Within DD-PBE0 on HSE06 geometries, Cl on O's site next to Ta on Zr's site in monoclinic ZrO2 (P21/c) (charge 0, spin 1, on the O site with 3 Zr at a mean 2.09 Å, about C1 symmetry, nucleus: O with 3 Zr at 2.15 to 2.21 Å and 1 Ta at 2.16 Å, 2.16 Å from the atom with the most spin) is found to have a Fermi contact hyperfine coupling a_iso of ¹⁷O of -0.36 MHz, an axial component of the ¹⁷O hyperfine tensor, (A∥ − A_iso)/2 of 2.47 MHz and a Voronoi atomic spin population ρ of 0.083 electrons.
A Zn atom (neighbours O at 1.94, 1.97 and 2.09 Å; H at 1.66 Å; nearest metal Zn at 2.46 Å; 1.66 Å from the defect) at interstitial H (charge -1; as H on metal; nearest metals Zn at 1.7 Å, Zn at 1.7 Å, Zn at 2.6 Å, In at 2.6 Å and In at 3.3 Å) in amorphous indium zinc oxide with an atomic In:Zn ratio of 1:5 was studied in LAK on r2SCAN geometries (remark: such values missed their lab check; a learned potential made the glass; usually not the lowest form at this charge), where its ⁶⁷Zn quadrupole coupling C_Q (eQV_zz/h) equals 22.4 MHz and its asymmetry ηQ of the quadrupole coupling tensor equals 0.58.
Within r2SCAN+rVV10, the band of the Si-N stretch of NH2 bonded to Si (the lower in wavenumber of 2 such; one mode per cell) at the reacting site after the step N-HfCl(NH2)2* + NH3 → N-Hf(NH2)3* + HCl (earlier: HfCl4 binds at N-H and loses Cl as HCl, then NH3 replaces the grafted group's Cl with NH2, releasing HCl (twice)) on β-Si3N4(0001) with 6.0 NH2 and 6.0 NH per nm² (1.5 nm² cell) (remark: the product may have lower forms) is found to have a ⟨d⟩ of the stretching bonds of 1.745 Å and an axial component of the bond's Cartesian interatomic force constant of 18.1 eV/Å².
Within RPBE//rev-vdW-DF2, AlHBr2 adsorbed on Al-terminated D023-ZrAl3(110) (remark: the same calculation in rev-vdW-DF2 missed its lab check) is found to have an adsorption energy ΔE_ads (exothermic negative) of -1.63 eV and a formation energy relative to Al(s), HBr(g) and H₂(g) of -3.26 eV.
An O atom (in C4H10AlO3; bonded to 2 O) of the adsorbed product of the step O-AlEt2* + O3 → O-AlEt(CH2CH2-OOOH)* (earlier: AlEt3 monomer binds at O-H and loses Et as C2H6) on low-cristobalite SiO₂ (101) facet terminated by single silanols at 4.9/nm² (coverage 0.61 per nm²) was studied in r2SCAN ΔSCF on r2SCAN+rVV10 geometries (remark: not checked against measurements; the product may have lower forms), where its initial-state part of the O 1s shift (relative to O bonded to 2 O in gaseous O3) equals -5.01 eV.
Within PBEsol ΔSCF on r2SCAN+rVV10 geometries, a surface Al atom (bonded to 5 O, and to N of the adsorbate; 1.9 Å below the adsorbate-free surface's top heavy atom) beside intact adsorbed EtNH2 on amorphous Al2O3 with 7.2 OH per nm² (coverage 0.90 per nm²) (remark: one small patch, and a learned potential made the glass; the surface is metastable, as it has a lower form; its calibration, in a metal, may not carry over) is found to have an Al 2p3/2 core ionization energy (relative to the vacuum level of the surface with no adsorbate, calibrated using one experimental peak) of 79.41 eV.
the aqueous cleavage of the Ge-Si bond of GeH2(SiH3)-SiH3 (a cluster model of SiGe) by F⁻ (no further explicit waters, etchant at 1 mol/L, direct path with no adduct) was studied in LC-ωPBE-D3(BJ)/SMD//B3LYP-D4 (remark: this method missed its lab check; with so few waters the separated reactants lie too high, so the etchant seems too reactive), where its relative Gibbs energy of the pre-reactive complex (25 °C, separated reactants as zero) equals 18.1 kJ mol⁻¹ and its ΔG of the product complex vs. separated reactants (25 °C) equals 110.2 kJ mol⁻¹.
In interstitial in a-Zr₂Al₂O₇ (charge +3, mean over cells) was studied in PBEsol on r2SCAN geometries (remark: not checked against measurements; a learned potential made the glass; a lower path may be missing), where its barrier to diffuse 10 Å from its lowest-energy site equals 3.74 eV.
Mo((CH3)3CNH)((CH3)3CN)N adsorbed on Mo/N-terminated β-Mo2N(001) was studied in rev-vdW-DF2, where its shortest adsorbate-surface Mo-Mo bond length equals 2.69 Å, its shortest adsorbate-to-substrate N–Mo bond distance equals 1.97 Å, its longest C–C bond in the adsorbed species equals 1.54 Å, its longest intra-adsorbate Mo-N bond length equals 2.14 Å and its longest intra-adsorbate C-N bond length equals 1.50 Å.
Within rev-vdW-DF2, the reaction MoCp2Cl2* + Si* → MoCp2Cl* + SiCl* on Mo(110) precovered with 11.4 Si per nm² (1.75 nm² cell) (remark: this method missed its lab check on clean surfaces' barriers; the surface itself rearranges) is found to have an activation energy Ea (reference: reactants adsorbed separately) of 0.77 eV.
the reaction Cu(acac)2(g) + 15 H2O2(g) → Cu(s) + 2 CH2CO(g) + 6 CO2(g) + 20 H2O(g) (acac: acetylacetonate) was studied in r2SCAN+rVV10//rev-vdW-DF2 (remark: this method missed its lab check, putting depositions too far uphill), where its electronic energy change of the reaction, ΔE equals -45.01 eV, its reaction Gibbs energy at 200 °C with all gaseous species at partial pressures of 1 bar equals -53.61 eV, its reaction Gibbs energy at 300 °C with all gaseous species at partial pressures of 1 bar equals -55.28 eV and its reaction Gibbs energy at 400 °C with all gaseous species at partial pressures of 1 bar equals -56.91 eV.
The etch step Cl2(g) → Cl (on a further Si) + Cl (on the site's own Si and its neighbour Si), with the surface's Si-Si and Si-Si parted (the first reaction of Cl2 near the Si-Si back bond of (*Si)(*SiH)2SiCl) on H-terminated Si(110) (one H per surface Si atom) (1.25 nm² cell) was studied in RPBE//r2SCAN+rVV10 (remark: not checked against measurements), where its adsorption energy E_ads before reaction (negative = exothermic) equals 0.16 eV and its reaction energy from separated reactants to product equals 0.18 eV.
a 6-layer stack of BN in Ab Bc Ab Ca Bc Ca stacking (sites lettered from the bottom, anions in capitals) was studied in rev-vdW-DF2 with spin-orbit coupling (remark: not checked against measurements), where its V_2 − V_1 (mean electrostatic potential at each layer's atoms, layers numbered from the bottom) equals 157.2 mV, its V_3 − V_2 (mean electrostatic potential at each layer's atoms, layers numbered from the bottom) equals -134.0 mV, its V_4 − V_3 (mean electrostatic potential at each layer's atoms, layers numbered from the bottom) equals -141.9 mV, its V_5 − V_4 (mean electrostatic potential at each layer's atoms, layers numbered from the bottom) equals -138.0 mV and its V_6 − V_5 (mean electrostatic potential at each layer's atoms, layers numbered from the bottom) equals 102.9 mV.
gaseous Zr(SiH3)(NMe2)3⁻ (doublet, anion of: tris(dimethylamido)(silyl)zirconium) was studied in ωB97X-D3(BJ), where its lowest integrated Hirshfeld spin density on a dimethylamido (NMe2) ligand equals 0.03 and its max. Hirshfeld spin on one NMe2 ligand equals 0.08.
Within r²SCAN, an O atom (of a hydroxyl; neighbours Ga at 1.87 Å (which has 5 O), Ga at 1.98 Å (5 O); H at 0.980 Å; 0.98 Å from the defect) at interstitial H (charge +1; as a hydroxyl; nearest metals Ga at 2.4 Å, Zn at 2.5 Å, Ga at 2.6 Å, Ga at 3.0 Å and Ga at 3.1 Å) in amorphous gallium zinc oxide with an atomic Ga:Zn ratio of 2:1 (remark: not checked against measurements; a learned potential made the glass; without the cell's charged background, about 0.2 eV higher per unit of positive charge; with the core hole its sign may differ) is found to have an initial-state chemical shift of the O 1s binding energy from its mean in the defect-free film of 0.67 eV and a defect-induced initial-state shift in the O 1s binding energy of the same atom of 1.14 eV.
An ordered monolayer of the phosphonic acid C12H27O3P (R-PO(OH)2 → RPO3H* + ½ H2, R = dodecyl) on pristine Pt(111) (4.28 molecules per nm², 2 per cell) was studied in r2SCAN+rVV10 on rev-vdW-DF2 geometries (remark: not checked against measurements), where its average reaction energy per adsorbate (uncoated surface and gas as reference, negative = favourable) equals -1.93 eV and its Φ_bare equals 5.84 eV.
Within r2SCAN on HSE06 geometries, an Au-for-Si substitution (AuSi) in 3C-SiC (F4̄3m) (3C polytype, charge -1, spin 1, about C3v symmetry, nucleus: C with 3 Si at 1.81 to 1.82 Å and 1 Au at 2.11 Å, 2.11 Å from the atom with the most spin) (remark: the ground state is unsure) is found to have a Voronoi atomic spin population ρ of 0.039 electrons.
Within ωB97M-V//ωB97X-D3(BJ), the gas-phase dissociative ionization e⁻ + TiCl3(Me-amd) → TiCl2(Me-amd)⁺ + Cl + 2 e⁻ (Me-amd: N,N'-dimethylacetamidinato) (remark: not checked against measurements) is found to have a thermodynamic threshold energy at 0 K of 10.18 eV.
the gas-phase protolysis Hf(OH)I3 + H2O → Hf(OH)2I2 + HI was studied in ωB97M-V//ωB97X-D3(BJ) (remark: this method missed its lab check on transition metals' reaction enthalpies), where its ΔH_rxn at 298 K equals -3.5 kJ mol⁻¹, its reaction free energy ΔG at 100 °C and 1 bar equals -8.6 kJ mol⁻¹, its reaction free energy ΔG at 200 °C and 1 bar equals -10.7 kJ mol⁻¹, its reaction free energy ΔG at 300 °C and 1 bar equals -13.1 kJ mol⁻¹ and its reaction free energy ΔG at 400 °C and 1 bar equals -15.8 kJ mol⁻¹.
An O atom (neighbours Ga at 1.84 Å (which has 5 O), Ga at 1.88 Å (4 O), Ga at 2.05 Å (4 O); 2.45 Å from the defect) at an O vacancy with one H 2.2 Å away (charge -1; as H on metal; the missing O was bonded to 3 Ga; the metals nearest to the vacant site are Ga at 1.5 Å, Ga at 1.6 Å, Ga at 2.2 Å, In at 3.2 Å and Ga at 3.4 Å) in amorphous indium gallium oxide with an atomic In:Ga ratio of 1:5 was studied in r2SCAN ΔSCF (remark: not checked against measurements; a learned potential made the glass; metals trap two of the electrons, and in HSE06 such forms are almost never as stable as charge +1; without the cell's charged background, about 0.2 eV higher per unit of positive charge), where its O 1s binding energy relative to the average for oxygen in the defect-free film equals -0.14 eV.
An ordered monolayer of the carboxylic acid C12H24O2 (R-COOH → RCOO* + H*, R = undecyl, H* on a surface anion) on bare rutile TiO2(110) (3.49 molecules per nm², 2 per cell) was studied in r2SCAN+rVV10 on rev-vdW-DF2 geometries (remark: not checked against measurements; sensitive to the slab's thickness), where its average reaction energy per adsorbate (uncoated surface and gas as reference, negative = favourable) equals -2.60 eV.
Within DD-PBE0 on HSE06 geometries, Sc on Mg's site next to interstitial H in MgO (Fm-3m) (charge +1, spin 1/2, about C3v symmetry, nucleus: O with 1 H at 1.98 Å, 5 Mg at 2.08 to 2.23 Å and 1 Sc at 2.13 Å, 1.98 Å from the atom with the most spin, mean of 3 alike) (remark: this charge is never the stable one) is found to have a Fermi contact hyperfine coupling a_iso of ¹⁷O of -59.0 MHz, an axial component of the ¹⁷O hyperfine tensor, (A∥ − A_iso)/2 of -16.6 MHz, a ¹⁷O quadrupole coupling constant of 0.40 MHz and a Voronoi atomic spin population ρ of 0.095 electrons.
CH₃CH₂OH(a) → CH₃CHOH(a) + H(a) on Ru(0001) precovered with 2.9 trimethylenemethane/nm² (1.02 nm² cell, tmm: trimethylenemethane) was studied in RPBE//rev-vdW-DF2, where its transition-state energy relative to the adsorbed reactant equals 2.59 eV, its reverse Ea relative to isolated adsorbed products equals 0.69 eV and its apparent activation energy relative to the gas-phase reactant equals 2.68 eV.
the intermediate in the aqueous cleavage of the Ge-Si bond of GeH(SiH3)(OH)-SiH3 (a cluster model of SiGe) by F⁻ with NH4⁺ (3 further explicit waters, etchant at 1 mol/L, its parts already together, direct path with no adduct; at this point: with the bond broken and a new group on the center) was studied in B3LYP-D4/C-PCM, where its Ge–Si_LG distance (LG: leaving group) equals 4.181 Å, its internuclear separation R(Ge–F) of the new bond equals 1.827 Å and its angle between the newly bound group and the leaving group at the reaction center equals 101 degrees.
Within ωB97M-V/SMD//B3LYP-D4 with 12 explicit outer waters plus a DLPNO-CCSD(T) correction found without them, the aqueous equilibrium [Au(C2H3N3)(H2O)3]³⁺ ⇌ [Au(C2H3N3)(OH)(H2O)2]²⁺ + H⁺ (ligand, in any protonation state: 1,2,4-triazole) (remark: the same calculation in ωB97M-V/SMD missed its lab check; the method's mean absolute error on like measurements is 1.9 log units) is found to have an acidity constant pK_a at 25 °C of -4.3.
An O atom (bonded to 2 Ga and 1 Zn; 3.14 Å from the defect) at an O vacancy holding one H (charge -1; as H on metal; the missing O was bonded to 1 In, 1 Ga and 1 Zn; nearest metals Zn at 1.7 Å, In at 2.0 Å, Ga at 2.6 Å, Ga at 3.4 Å and Ga at 3.6 Å) in amorphous InGaZnO₄ quenched at 3 K/ps was studied in r²SCAN (remark: not checked against measurements; a learned potential made the glass; metals trap two of the electrons, and in HSE06 such forms are almost never as stable as charge +1; without the cell's charged background, about 0.2 eV higher per unit of positive charge; with the core hole its sign may differ), where its initial-state chemical shift of the O 1s binding energy from its mean in the defect-free film equals -0.07 eV and its defect-induced initial-state shift in the O 1s binding energy of the same atom equals -0.17 eV.
the aqueous cleavage of the W-O bond of WO2(OH)-OWO2OH (a cluster model of WO3) by HF (2 further explicit waters, etchant at 1 mol/L, a path on which the metal first binds the new group) was studied in ωB97M-V/C-PCM//B3LYP-D4 (remark: this method missed its lab check; no saddle was found, so a constrained structure stands in for it; includes the metal's uptake of water; the metal may hold too few waters; forms with a further bridge, which can be much lower, were left out), where its ΔG(separated reactants → W-O cleavage TS3) at 25 °C equals -12.3 kJ mol⁻¹.
Within r²SCAN, interstitial Zn diffusion in wurtzite BeO (P6₃mc) (path: the lowest for long-range travel within one plane, charge 0) (remark: a rival form or path lies close; not checked against measurements) is found to have a lowest principal value of the elastic dipole difference, saddle point minus orientation-averaged ground state (positive = expansive) of -2.6 eV, a second-largest eigenvalue of the migration dipole tensor P_sad − ⟨Pgs⟩, ground state averaged over its orientations, positive sign for dilation of 2.4 eV and a largest eigenvalue of ΔPij = Pij(saddle) − ⟨Pij(ground state)⟩ averaged over orientations (positive for lattice expansion) of 7.8 eV.
Within r²SCAN, an In atom (neighbours O at 2.13, 2.16, 2.20, 2.25 and 2.28 Å; H at 1.78 Å; nearest metal In at 3.21 Å; 1.78 Å from the defect) at an O vacancy holding two H (charge 0; as two H on metals; the missing O was bonded to 3 In; nearest metals In at 2.1 Å, In at 2.2 Å, In at 2.2 Å, In at 3.0 Å and In at 3.4 Å) in In-Ga-Zn oxide (amorphous, 4:1:1 metal atomic ratio) (remark: not checked against measurements; a learned potential made the glass; with the core hole its sign may differ) is found to have an initial-state chemical shift of the In 1s binding energy from its mean in the defect-free film of 0.03 eV and a defect-induced initial-state shift in the In 1s binding energy of the same atom of 0.08 eV.
gaseous CrCp (name: (cyclopentadienyl)chromium) was studied in binary-encounter-Bethe (BEB) theory on Hartree-Fock orbitals with an ωB97M-V threshold (remark: not checked against measurements), where its 50 eV total electron ionisation (EI) cross-section equals 15.1 Å², its 70 eV total electron ionisation (EI) cross-section equals 15.9 Å², its 100 eV total electron ionisation (EI) cross-section equals 15.5 Å², its 200 eV total electron ionisation (EI) cross-section equals 12.4 Å², its 500 eV total electron ionisation (EI) cross-section equals 7.46 Å² and its 1000 eV total electron ionisation (EI) cross-section equals 4.57 Å².
a bilayer of GaSe-type Ga2SeTe (Te-Ga-Ga-Se from the bottom) on SnSe2 sliding from AbC AccA to AbC BaaB stacking (sites lettered from the bottom, anions in capitals, strained to a common lattice) was studied in r2SCAN+rVV10 (remark: not checked against measurements; rough, as the gap is nearly or fully closed), where its change in electrostatic potential difference across the slab (vacuum above minus vacuum below) equals 23.7 mV, its switchable 2D sheet polarization (half the size of the change in dipole per area normal to the plane) equals 0.105 pC/m, its interlayer binding energy (in AbC AccA stacking) equals 16.25 meV/Å², its ΔE_slide out of AbC AccA stacking equals 24.45 meV per unit cell, its interlayer sliding barrier per unit area leaving AbC AccA stacking equals 1.890 meV/Å^2 and its ΔE_slide out of AbC BaaB stacking equals 10.34 meV per unit cell.
The F–P complex (Fᵢ–P_Si) in zincblende SiGe (F4̄3m) (an ordered alloy, charge 0, Cs symmetry, local vibrational mode: the 2nd highest of 7, mostly of atoms other than the defect's F and P) was studied in PBEsol at r2SCAN's lattice, where its harmonic wavenumber for a supercell of 64 lattice sites with single-k-point sampling equals 419 cm^-1.